First-principles data

1. bare W(100), recoil ejection of W from the surface, kick along the outward normal to the W atom, which has 9 W-W bonds to the surface and is outermost, 0.80 nm² cell at 0 K, one trajectory after a recoil of 8.911 eV: r2SCAN molecular dynamics largest force drawing W back toward the surface 3.48 eV/Å, outward z-displacement of W at max. force 0.87 Å, polar emission angle as the W comes clear of the surface 0 degrees, kinetic energy of W parallel to the surface at the moment of escape 0.00 eV, slab kinetic energy as the W atom clears the surface 0.35 eV, largest displacement of any substrate atom when the tungsten atom breaks free of the surface 0.14 Å